{"compound": "Ta3SiC2", "space_group": "P63/mmc", "system": "(10-11) surface", "method": "r2SCAN", "surface energy γ [J/m^2]": 2.02}
{"compound": "PdSe", "space_group": "P42/mbc", "system": "(310) surface", "method": "r2SCAN", "surface energy γ [J/m^2]": 0.76}
{"compound": "eta-carbide Nb₄Ni₂C (331)", "system": "spin polarization neglected", "method": "r2SCAN", "surface energy γ [J/m^2]": 2.91}
{"compound": "MnNi4", "space_group": "I4/m", "system": "(231) surface", "method": "r2SCAN", "surface energy γ [J/m^2]": 2.22}
{"compound": "TlCu2Te3", "space_group": "Cc", "system": "(021) surface", "method": "r2SCAN+rVV10", "surface energy γ [J/m^2]": 0.51}
{"compound": "Cu₈Si (411)", "space_group": "I4/mmm, no. 139", "method": "r2SCAN", "surface energy γ [J/m^2]": 1.62}
{"compound": "LiIr₄Al₃ (114)", "space_group": "I4/mmm, no. 139", "method": "r2SCAN", "surface energy γ [J/m^2]": 2.46}
{"compound": "NbRhGe (101)", "space_group": "Pnma, no. 62", "method": "r2SCAN", "surface energy γ [J/m^2]": 2.33}